According to DFT-PBEsol, orthorhombic ordered BaYAgS2Te0.5Se0.5 [Amm2] (remark: doubtful) has a mean electronic relative permittivity of 7.060 and a long-wavelength refractive index (mean over directions) of 2.657.
According to DFT-PBEsol, monoclinic PbZn3TeSeS2 [Pm] has a mean electronic relative permittivity of 8.628 and a long-wavelength refractive index (mean over directions) of 2.937.
According to DFT-PBEsol, HgAlSBr [P3m1] has a mean electronic relative permittivity of 5.620 and a long-wavelength refractive index (mean over directions) of 2.371.
According to DFT-PBEsol, CdSc2O4 [Fd-3m] has a mean electronic relative permittivity of 4.630, a long-wavelength refractive index (mean over directions) of 2.152 and a birefringence (extraordinary less ordinary index) of 0.000.
At the SG4 level, rhombohedral ordered RbIBr1.5Cl0.5 [R3m] shows a mean electronic relative permittivity of 3.641, a long-wavelength refractive index (mean over directions) of 1.908 and a birefringence (extraordinary less ordinary index) of 0.573.
At the DFT (r2SCAN) level, beta-PtI2 [P2_1/c] (remark: doubtful: differences from other cells or methods may come from unequal k-meshes, smearings or other settings) shows a mean electronic relative permittivity of 7.409.
At the DFT-PBEsol level, Cs2NaLi3F6 [C2] shows a mean electronic relative permittivity of 2.338 and a long-wavelength refractive index (mean over directions) of 1.529.
At the r2SCAN+D3(BJ)-ATM level, scheelite ScVO4 ((110) plane strained biaxially by -2%) shows a mean electronic relative permittivity of 5.633 and a long-wavelength refractive index (mean over directions) of 2.373.
At the r2SCAN+D4 level, orthorhombic Na3Ba2CaP2Sb [Amm2] shows a mean electronic relative permittivity of 7.705 and a long-wavelength refractive index (mean over directions) of 2.776.
According to DFT-PBEsol, Cd4HgS5 [I-4m2] (remark: doubtful) has a mean electronic relative permittivity of 7.369, a mean lattice thermal conductivity at 300 K of 3.105 W/(m K), a lattice thermal conductivity across the c axis at 300 K of 3.665 W/(m K), a mean lattice thermal conductivity at 300 K with a single isotope of each element of 3.182 W/(m K) and a long-wavelength refractive index (mean over directions) of 2.715.
At the r2SCAN+D3(BJ)-ATM level, tetragonal Ag2SbAlSe4 [I-4] shows a mean electronic relative permittivity of 8.417 and a long-wavelength refractive index (mean over directions) of 2.901.
According to r2SCAN+D3(BJ)-ATM, rhombohedral ZnHfO3 [R-3] has a mean electronic relative permittivity of 4.331, a long-wavelength refractive index (mean over directions) of 2.081 and a birefringence (extraordinary less ordinary index) of -0.121.
According to DFT-PBEsol, orthorhombic SrCdOTe [Cmc2_1] (remark: doubtful) has a mean electronic relative permittivity of 6.066 and a long-wavelength refractive index (mean over directions) of 2.463.
At the DFT-PBEsol level, orthorhombic Ag3Au3TaNbS8 [C222] (remark: doubtful) shows a mean electronic relative permittivity of 6.228 and a long-wavelength refractive index (mean over directions) of 2.496.
According to DFT (r2SCAN), hexagonal SrPdO3 [P6_322] has a mean electronic relative permittivity of 4.813 and a long-wavelength refractive index (mean over directions) of 2.194.
At the r2SCAN+D4 level, MgBe2SeS2 [Cc] shows a mean electronic relative permittivity of 4.751 and a long-wavelength refractive index (mean over directions) of 2.180.
According to EV93, monoclinic Cs2HgBr3Cl [Cm] has a mean electronic relative permittivity of 3.098 and a long-wavelength refractive index (mean over directions) of 1.760.
At the DFT-PBEsol level, LaSe2 [Immm] (+1.5% biaxial strain in the (010) plane) (remark: doubtful) shows a mean electronic relative permittivity of 7.709 and a long-wavelength refractive index (mean over directions) of 2.776.
According to DFT-PBEsol, tetragonal ordered LiMg0.5Zn0.5As [P-4m2] (remark: doubtful) has a mean electronic relative permittivity of 10.02 and a long-wavelength refractive index (mean over directions) of 3.166.
At the AM05 level, cubic GaVO4 [Fd-3m] shows a mean electronic relative permittivity of 4.665, a long-wavelength refractive index (mean over directions) of 2.160 and a birefringence (extraordinary less ordinary index) of 0.000.
At the DFT (r2SCAN) level, triclinic Li6Br2ICl3 [P1] shows a mean electronic relative permittivity of 2.633 and a long-wavelength refractive index (mean over directions) of 1.623.
At the DFT-PBEsol level, trigonal CaTlO6I [P312] (using the BaTlO6I cell parameters) shows a mean electronic relative permittivity of 3.886 and a long-wavelength refractive index (mean over directions) of 1.971.
At the DFT-PBEsol level, Fr2Li2Hg2Te3Se [C2] (remark: doubtful) shows a mean electronic relative permittivity of 7.812 and a long-wavelength refractive index (mean over directions) of 2.795.
According to r2SCAN+D4, monoclinic ordered Zn1.5Cd0.5OS [C2] ((001) plane strained biaxially by +1%) has a mean electronic relative permittivity of 5.403 and a long-wavelength refractive index (mean over directions) of 2.324.